DFT-r2SCAN gives a Ga atom (bonded to 5 O at 1.88 to 2.08 Å) in amorphous Ga-Zn-O with Ga:Zn = 1:1 (quenched, defect-free, sample ID 6) (remark: such values missed their lab check; a learned potential made the glass) a ⁷¹Ga C_Q of -12.9 MHz and a quadrupolar asymmetry parameter η_Q of 0.66.
rev-vdW-DF2 gives an ordered monolayer of the carboxylic acid C12H25NO2 (R-COOH → RCOO* + ½ H2, R = 11-aminoundecyl) on bare Mo(110) surface (4.09 molecules/nm², 2 per cell) (remark: a carboxylate has bent over, and binds through its carbon too) a gauche defect count of the molecular tails of 0 per cell, an average number of bonds anchoring the adsorbate to the surface of 6 per molecule, a mean molecule–substrate oxygen–molybdenum bond distance of 2.18 angstrom and a mean molecule–substrate carbon–molybdenum bond distance of 2.44 angstrom.
DFT-HSE06 predicts that Ti on Hf's site next to interstitial H in HfZrO4 (space group Pc) (polar orthorhombic phase, Hf and Zr in alternate (001) planes, charge -3, spin 1, about C1 symmetry, nucleus: O with 2 Zr at 2.05 to 2.33 Å, 1 H at 2.15 Å, 1 Hf at 2.17 Å and 1 Ti at 2.26 Å, 2.26 Å from the atom with the most spin) has a site-projected net spin of p character (PAW sphere) of -0.002 electrons.
rev-vdW-DF2 predicts that cyclo[CH(SiI2)CHCHCHCH]* splitting into cyclo[CH(SiI)CHCHCHCH]* and I* on Si-terminated C49-TiSi2 (021) (lattice axes a < c < b) (remark: not checked against measurements) has a ΔE of reaction with adsorbates at infinite separation of -0.99 eV.
ωB97M-V/SMD//B3LYP-D4 gives Si-O bond breaking by H2O in the water-solvated Si(OSiH3)F2-OSiH3 cluster model of SiO2 (no additional explicit waters, 1 M etchant, direct pathway without adduct formation) (remark: this method missed its lab check) a contribution of the gas-phase electronic energy to Δ‡G at T = 25 °C of 99.6 kJ/mol, an implicit-solvent correction to the activation free energy at 25 °C of -6.2 kJ/mol, a ZPE contribution to ΔG‡ at 25 °C of 0.9 kJ/mol, a thermal enthalpy contribution to the Gibbs free energy of activation at 25 °C of -5.4 kJ/mol and a −TΔS contribution to ΔG‡ at 25 °C of 37.1 kJ/mol.
PBEsol on HSE06 geometries predicts that Ir on Al's site in α-Al2O3 (space group R-3c) (charge +1, spin 1/2, about C3 symmetry, nucleus: O with 4 Al at 1.81 to 1.98 Å, 3.82 Å from the atom with the most spin, mean of 3 alike) has a ¹⁷O hyperfine coupling (A_xx + A_yy + A_zz)/3 of -1.67 MHz, an anisotropic ¹⁷O hyperfine coupling constant b (A∥ = a + 2b) of -0.86 MHz, a quadrupolar coupling constant χ of oxygen-17 of 2.13 MHz and a Voronoi spin population of the atom of 0.004 electrons.
DLPNO-CCSD(T)/CBS//B3LYP-D4 plus ωB97M-V/SMD solvation predicts that the wet-etch reaction in which aqueous NH2O⁻ breaks the Si-Si bond of silicon modeled as a SiH(OH)2-SiH3 cluster (associative pathway, 3 additional explicit waters, etchant concentration 1 mol/L) (remark: this method missed its lab check) has a largest free energy barrier at 25 °C measured from the reactants or any preceding minimum of 37.8 kJ/mol and a log10 of the reaction rate per bond in 1/s from the Eyring equation at 25 °C with 1 M etchant of 6.2.
r2SCAN molecular dynamics gives the recoil ejection of F from the surface of (111) surface of aluminum, initially bare, with 21.8 fluorine atoms added per square nanometer (F knocked outward at 0° to the surface normal, no atom higher, 2 F-Al bonds to the substrate, 0.83 nm² supercell at 0 K) (remark: not checked against measurements; the fragment may still share charge with the slab where its flight was stopped) an estimated final outward KE of ejected F following a recoil of 9.782 eV of 0.18 eV.
DFT-PBEsol predicts that tetragonal (P42/nmc) HfO2 with N on 3.12% of the anion sites and compensating vacancies on 1.56% of the O sites (clamped to the polar phase's (001) plane at 0% biaxial strain, in its own lowest orientation, Hf32O61N2 cell) (remark: the same calculation in r2SCAN+rVV10 missed its lab check; the tetragonal cell is distorted, and is tetragonal only on average) has an average clamped static dielectric constant of 29.4, a static permittivity normal to the film at fixed strain, with its fourfold axis in the film's plane of 30.9, a lowest principal static dielectric constant at constant strain of 21.2, an intermediate principal value of the clamped static dielectric tensor of 30.3 and a largest principal low-frequency dielectric constant, clamped (fixed strain) of 36.7.
r2SCAN+rVV10 gives the reaction W-O + H2 → W-H + H-O of one molecule with one W-O bond in WO3 with an amorphous structure (one representative site, d(W–O) = 1.83 Å, ∠W–O–W = 112°, attacked W bound to 6 O, leaving O to 2 W) (remark: not checked against measurements; a learned potential made the glass; its cells are open ones, with large voids; the search is unsure in glasses with a metal) an E(pre-reaction complex) − E(empty glass) − E(free molecule) of -0.09 eV.
PBEsol on HSE06 geometries gives a fluorine–hafnium defect pair (F_{i}–Hf_{In}) in c-indium sesquioxide (charge +1, spin 1/2, on the In site with 6 O at a mean 2.19 Å, about C1 symmetry, nucleus: O with 1 Hf at 2.12 Å, 2 In at 2.13 to 2.34 Å and 1 F at 2.23 Å, with the most spin) (remark: a lower, rearranged state exists) a ¹⁷O hyperfine coupling (A_xx + A_yy + A_zz)/3 of -31.0 MHz, an anisotropic ¹⁷O hyperfine coupling constant b (A∥ = a + 2b) of -95.6 MHz, a quadrupolar coupling constant χ of oxygen-17 of -8.15 MHz and a Voronoi spin population of the atom of 0.632 electrons.
DFT-HSE06 predicts that the Ni adatom on freestanding 1L-MoS2 (2H, biaxial strain ε = +2%) (remark: such values missed their lab check) has an ε(+/0) − E_v of 0.82 eV, a donor ionization energy (+/0) of 0.93 eV and an ε(+1/0) vs. vacuum of -5.46 eV.
ωB97M-V/SMD//B3LYP-D4 with 12 explicit outer waters and a learned potential's vibrations gives the aqueous conversion of [Pb(C2H5O7P2)(H2O)3]⁻ (square pyramidal, singlet, ligand bound by 2 phosphoryl O, protonated at alcohol O and phosphoryl O) to [Pb(C2H5O7P2)(H2O)]⁻ (trigonal pyramidal, singlet, ligand bound by 2 phosphoryl O, protonated at alcohol O and phosphoryl O) (balanced by liquid water; ligand, in any protonation state: 1-hydroxyethane-1,1-diphosphonate) (remark: not checked against measurements; unsure by about 10 kJ/mol) a standard Gibbs energy difference (products − reactants) at 25 °C of 5.0 kJ/mol.
RPBE//r2SCAN+rVV10 gives the reaction O-H* + WF6 → O-WF5* + HF (first ligand exchange) on hydroxylated monoclinic HfO2(-111) surface bearing 2.3 terminal OH, 2.3 bridging OH and 2.3 H2O per nm² (1.31 nm² supercell) (remark: r2SCAN+rVV10 missed its lab check on barriers; a higher saddle may lie on the way) a barrier height ΔE‡ referenced to the adsorbed reactant state of 0.82 eV and a TS energy relative to isolated reactants of 0.72 eV.
ωB97M-V with measured sublimation enthalpies predicts that the reaction Cu(hfac)2(g) + 14 (CH3)2NNH2(g) → Cu(s) + 14 CH3NCH2(g) + 6 HCN(g) + 4 CO(g) + 13 H2(g) + 4 N2(g) + 12 HF(g) (hfac: hexafluoroacetylacetonate) (remark: this method missed its lab check) has a ΔH_298K for the reaction of 5.28 eV.
DD-PBE0 gives O interstitial defect in a low-density amorphous InGaZnO4 network (4.75 g cm⁻³) (at a site where it rests at charge 0 as a peroxide ion, with O bonded to Ga at 1.90 Å, In at 2.28 Å, and O bonded to Zn at 2.15 Å, In at 2.25 Å, In at 2.26 Å) (remark: a learned potential made the glass; not checked against measurements, and a related check on crystals missed; a single hole may be bound too weakly; one site in one model; includes a lasting rearrangement of the glass; a lower form of another sort isn't counted) an E_c − ε(-/2-) of 2.55 eV and an ε(-/2-) − E_v of 1.60 eV.